Simulation summary

Q: What does Boltzmann equation in the hybrid HSE06, with Co's mass set to 27 give for B2CoO6Sc (R-3) (temperature: 300, mass of: Co, mass: 27.0)?
A: The κ_C/(κ_P + κ_C) at room temperature (phonon BTE, HSE06, mass substitution on one element) is 1.21 %, the Γ_4ph/Γ_total of heat-carrying modes (300 K, BTE, HSE06, modified mass for one element) is 2.9 %, the MFP above which phonons carry half of the heat at room temperature (HSE06 Boltzmann transport, mass of one element altered) is 52.7 nm, the a-axis lattice thermal conductivity at room temperature (BTE, HSE06, atomic mass of one element modified) is 29.54 W/(m·K), the lattice thermal conductivity along the b axis at room temperature from the Boltzmann transport equation in HSE06 with the atomic mass of one element changed is 29.54 W/(m·K) and the lattice thermal conductivity along the c axis at room temperature (BTE, HSE06) with the atomic mass of one element altered is 22.56 W/(m·K).